First-principles data

Q: What does DFT (LDA) give for TiMoGe₄ [#65]?
A: The ΔH_f is -0.32 eV per atom.

Task: estimate the DFT-r2SCAN result for YRu₂GeSi [#107].
Answer: ΔH_f -0.85 eV per atom